According to ωB97M-V//ωB97X-D3(BJ), gaseous AsO(OH)2 (name: dihydroxooxoarsenic) has a change in the anion's energy on relaxing from the neutral's geometry of -0.72 eV.
According to r2SCAN, a complex of Ti at a substitutional site and an Ir vacancy in Ir (in the lowest-energy configuration along its migration path) (remark: a rival form or path lies close; the same calculation in PBEsol missed its lab check) has a lowest principal value of the elastic dipole (positive if it expands the crystal) of -12.8 eV, a middle principal value of the elastic dipole (positive if it expands the crystal) of -10.4 eV and a highest principal value of the elastic dipole (positive if it expands the crystal) of -9.6 eV.
At the r2SCAN+rVV10 level, ZnEt2 adsorbed on bare rutile SnO2(110) (not dissociated, surface concentration 0.78E14 cm-2) (remark: the gap nearly closes, so it's sensitive to the cell and method; at best metastable, as a reacted form is lower in r2SCAN+rVV10) shows a nonlocal dispersion term of the adsorption energy of -0.46 eV.
At the r2SCAN level, an In atom (bonded to 5 O; 2.68 Å from the defect) at interstitial H (charge -1; as H on metal; nearest metals Zn at 1.7 Å, In at 1.9 Å, Zn at 2.3 Å, In at 2.7 Å and In at 3.3 Å) in amorphous phase of In-Ga-Zn-O with 3:1:1 cation stoichiometry (remark: such values missed their lab check, which had only other elements; a learned potential made the glass; usually not the lowest form at this charge; includes a lasting rearrangement of the glass) shows a quadrupole coupling C_Q of ¹¹⁵In of 155 MHz and a field-gradient asymmetry η of 0.81.
According to optB88-vdW//rev-vdW-DF2, the reaction SiH2SiH2* → 2 SiH2* on Si-terminated C49-TiSi2(021) (axes a < c < b) (remark: not checked against measurements) has a reaction energy (each species adsorbed separately) of 0.54 eV.
At the harmonic transition-state theory on rev-vdW-DF2 level, the reaction HiPr-amd* → iPr-amd* + H* on Si-terminated NiSi2(111) (HiPr-amd: N,N'-diisopropylacetamidine, iPr-amd: N,N'-diisopropylacetamidinate) (remark: this method missed its lab check on barriers) shows a log10 of the forward rate constant in s⁻¹ (200 °C) of 6.6, a log10 of the forward rate constant in s⁻¹ (300 °C) of 7.7, a log10 of the forward rate constant in s⁻¹ (400 °C) of 8.5, a log10 of the backward rate constant in s⁻¹ (300 °C, per site at unit coverages) of 5.6 and a log10 of the reaction probability per collision from the gas (300 °C) of -0.2.
According to HSE06 (relaxed in HSE06), interstitial O in amorphous In-Ga-Zn oxide (In:Ga:Zn = 3:2:1) (at a site where it rests at charge 0 as a peroxide ion, with O bonded to In at 2.11 Å, In at 2.34 Å, In at 2.56 Å, and O bonded to In at 2.17 Å, In at 2.26 Å, In at 2.31 Å) (remark: a learned potential made the glass; not checked against measurements, and a related check on crystals missed; one site in one model; includes a lasting rearrangement of the glass) has an effective correlation energy U of -0.70 eV.
According to HSE06 on r2SCAN geometries, an O atom (bonded to 2 In, 1 Ga and 1 Zn at 1.89 to 2.24 Å) in amorphous InGaZnO$_{4}$ cooled from the melt at 3 K/ps (no defects, quench #8) (remark: such values missed their lab check; a learned potential made the glass) has a quadrupole coupling C_Q of ¹⁷O of -2.07 MHz.
At the r2SCAN+rVV10 level, polar orthorhombic (Pca21) HfO$_{2}$ with La on 12.5% of the cation sites and compensating vacancies on 3.12% of the O sites ((001) film, 0% epitaxial strain, one Hf$_{28}$La$_{4}$O$_{62}$ SQS supercell) (remark: not checked against measurements) shows a calculated band gap (counting any defect levels) of 4.33 eV.
At the PBEsol level, Zn and Ti co-doped wurtzite GaN (16.7% and 16.7% of cation sites, respectively) (cell and ions relaxed to zero stress, single Ga$_{32}$Zn$_{8}$Ti$_{8}$N$_{48}$ SQS cell) (remark: not checked against measurements) shows an electromechanical coupling kt² of 2.4 %.
According to transition-state theory on optB88-vdW//r2SCAN+rVV10, tetrakis(tert-butoxo)hafnium adsorbed on a full inhibitor layer of acetylacetone (enol) (bound by Hacac → C5H7O2* + ½ H2; 2.7 per nm²), less one molecule per cell, on pristine Cu(111) (1.48 nm² supercell, gas pressure 10 Pa) (remark: not checked against measurements; the inhibitors move aside, over an unknown barrier; with estimated vibrations) has a log10 of the equilibrium fractional coverage by the intact molecule, ignoring reactions (250 °C) of -4.9.
According to transition-state theory on rev-vdW-DF2//r2SCAN+rVV10, the reaction SiH4(g) → SiH3* + H* (dissociative adsorption; SiH3 goes to the C atom and H to the Si atom) at two bonded surface atoms (bare Si and bare C) on 4H-SiC(11$\bar{2}$0) with H on all other sites (cell cross-section 1.07 nm² parallel to the surface) (remark: r2SCAN+rVV10 missed its lab check on barriers) has a log10 of the rate of crossing the barrier in s⁻¹ (from the gas at 1 Torr, per free site, 1100 °C) of 2.7, a log10 of the rate of crossing the barrier in s⁻¹ (from the gas at 1 Torr, per free site, 1350 °C) of 2.7 and a log10 of the rate of crossing the barrier in s⁻¹ (from the gas at 1 Torr, per free site, 1600 °C) of 2.8.
According to r2SCAN+rVV10//rev-vdW-DF2, the reaction MoH2Cp2* + H* → MoHCp2* + H2* on Mo(110) (remark: this method puts whole depositions too far uphill) has a reaction energy (each species adsorbed separately) of -0.84 eV.
At the r2SCAN+rVV10 level, an isolated Cd atom on unsupported graphene with a 21.8° tilt GB made up of five- and seven-membered rings (at the highest point of the minimum-energy path through the sheet) shows a distance from the sheet's mid-plane of 0.05 Å, a Bader charge of Cd of 0.90 e, a Hirshfeld moment of Cd of 0.00 μB, a net spin moment of 0 μB, a shortest Cd-C distance of 1.98 Å and a deformation energy of the sheet of 11.68 eV.
According to ωB97M-V//PBE0-D3(BJ), the gas-phase reaction YCp2(OEt) → YCp2 + OEt (remark: not checked against measurements) has a bond dissociation enthalpy at 298 K of 481.3 kJ/mol, a Gibbs energy of reaction at 298 K and 1 bar of 427 kJ/mol, a Gibbs energy of reaction at 500 K and 1 bar of 388 kJ/mol and a Gibbs energy of reaction at 700 K and 1 bar of 349 kJ/mol.
At the r2SCAN level, oxygen vacancy (V_O) close to the interface between amorphous Al$_{2}$O$_{3}$ and amorphous InGaZn$_{4}$O$_{7}$ (6.4 Å into the a-InGaZn$_{4}$O$_{7}$ from interface 1) (remark: one site in one model; one charge is only metastable; the glass itself may hold the carrier; a lower structure may be missing; the same calculation in HSE06 missed its lab check) shows a transition level above valence band of amorphous InGaZn4O7 (+2/+1) of 1.51 eV.